Simulation summary

HfTi3O8 (P2/m), Cl substituting for O (site 3 of 4), 6.25% Cl by DFT (PBEsol) → total magnetization of the cell 0.995 Bohr magnetons, maximum local spin moment 0.378 Bohr magnetons
GeSi2N4 (Imma), In substitutional on Ge, 1 in 4 by hybrid DFT (HSE06) (remark: doubtful) → total magnetization of the cell 0.487 Bohr magnetons, maximum local spin moment 0.054 Bohr magnetons
Li2SiMoTe6 (Cm), I substitutional on Te (site 2 of 5), 1 in 18 by DFT (PBE) (remark: doubtful) → total magnetization of the cell 0.000 Bohr magnetons, maximum local spin moment 0.441 Bohr magnetons
ZrGe2SiO8 (C2/m), Bi substituting for Zr, 1 in 4 by DFT-LDA → total magnetization of the cell 0.996 Bohr magnetons, maximum local spin moment 0.138 Bohr magnetons
CdZnSSe (P3m1), Ga substituting for Zn, 1 in 9 by DFT (r2SCAN) (remark: doubtful: the moment doesn't fit the electron count, so bands are partly filled on this k-mesh) → total magnetization of the cell 0.750 Bohr magnetons, maximum local spin moment 0.175 Bohr magnetons
SrMg2FeH8 (P-3m1), neutral Li interstitial, 36-atom cell by DFT-LDA (remark: doubtful) → total magnetization of the cell 0.001 Bohr magnetons, maximum local spin moment 0.000 Bohr magnetons
matlockite (PbFCl) (P4/nmm), Se substituting for Cl, 1 in 8 by DFT (PBEsol) → total magnetization of the cell 1 Bohr magnetons, maximum local spin moment 0.566 Bohr magnetons
SnSi5C6 (P3m1), neutral vacancy on the Si sublattice (site 1 of 5), 48-atom cell by DFT (PBEsol) → total magnetization of the cell 0.089 Bohr magnetons, maximum local spin moment 0.093 Bohr magnetons
Ta2O5 (Cmmm), P substitutional on O (site 3 of 3), 10% P by DFT (PBE) → total magnetization of the cell 1 Bohr magnetons, maximum local spin moment 0.430 Bohr magnetons
ordered Hf0.5Zr0.5S0.5Se1.5 (P3m1), neutral Zr on the Se site (site 2 of 3), 24-atom cell by PBE+D3(BJ) (remark: doubtful: the moment doesn't fit the electron count, so bands are partly filled on this k-mesh) → total magnetization of the cell 0.746 Bohr magnetons, maximum local spin moment 0.126 Bohr magnetons
ordered SnS1.25Se0.75 (P1), Sb substitutional on Se (site 1 of 3), 1 in 6 by PBE+D3(BJ) (remark: doubtful) → total magnetization of the cell 0.222 Bohr magnetons, maximum local spin moment 0.043 Bohr magnetons
MnS (R-3m), Fe substitutional on Mn, 1 in 14 by DFT (PBE) → total magnetization of the cell 1 Bohr magnetons, maximum local spin moment 4.034 Bohr magnetons
AlAuC2N4 (C2/m), neutral interstitial Al, 24-atom cell by rSCAN (remark: doubtful) → total magnetization of the cell 0.111 Bohr magnetons, maximum local spin moment 0.007 Bohr magnetons
HfTiZr2O8 (I-42m), neutral Zr vacancy, 24-atom cell by DFT (PBE) (remark: doubtful: it relaxed to a cell whose proportions differ from the given one's by over 8%) → total magnetization of the cell 4 Bohr magnetons, maximum local spin moment 0.472 Bohr magnetons
B4SbP3 (P-43m), neutral vacancy on the B sublattice, 32-atom cell by DFT (PBE) (remark: doubtful) → total magnetization of the cell 0.353 Bohr magnetons, maximum local spin moment 0.020 Bohr magnetons
NASICON-type Sn2RbP3O12, Bi substitutional on Sn (site 2 of 2), 1 in 4 by vdW-DF-cx → total magnetization of the cell 1 Bohr magnetons, maximum local spin moment 0.143 Bohr magnetons
Cu6PtCo (P4/mmm), neutral Cu on the Pt site, 32-atom cell by DFT (PBE) → total magnetization of the cell 5.431 Bohr magnetons, maximum local spin moment 1.531 Bohr magnetons
ordered Mg2Ge0.5Si0.5O4 (Ima2), Na substitutional on Mg (site 1 of 4), 1 in 8 by DFT (PBE) (remark: doubtful) → total magnetization of the cell 1 Bohr magnetons
PtSnS2Se2 (P3m1), Nb substitutional on Sn, 1 in 4 by DFT (r2SCAN) (remark: doubtful: the moment doesn't fit the electron count, so bands are partly filled on this k-mesh) → total magnetization of the cell 0.556 Bohr magnetons, maximum local spin moment 0.282 Bohr magnetons
α-V2Pb3O8, In substitutional on Pb (8-fold site), 1 in 6 by DFT (PBE) (remark: doubtful: the moment doesn't fit the electron count, so bands are partly filled on this k-mesh) → total magnetization of the cell 0.734 Bohr magnetons, maximum local spin moment 0.403 Bohr magnetons
ScInCu2O4 (P-3m1), neutral vacancy on the Sc sublattice, 32-atom cell by PBE+U → total magnetization of the cell 3 Bohr magnetons, maximum local spin moment 0.239 Bohr magnetons
ordered HfS1.5Se0.5 (P3m1), neutral vacancy on the Se sublattice, 24-atom cell by PBE+D3(BJ) (remark: doubtful: the moment doesn't fit the electron count, so bands are partly filled on this k-mesh) → total magnetization of the cell 0.676 Bohr magnetons, maximum local spin moment 0.096 Bohr magnetons
Cr2MnS4 (I41/amd), Fe substitutional on Mn, 1 in 4 by DFT-LDA (remark: doubtful: the moment doesn't fit the electron count, so bands are partly filled on this k-mesh) → total magnetization of the cell 31.28 Bohr magnetons, maximum local spin moment 3.542 Bohr magnetons
PbSiC2 (P-4m2), neutral vacancy on the Si sublattice, 32-atom cell by DFT (r2SCAN) → total magnetization of the cell 3.968 Bohr magnetons, maximum local spin moment 0.404 Bohr magnetons